DFT results

LiMgP in P4/nmm; r2SCAN; formation energy: -0.75 eV per atom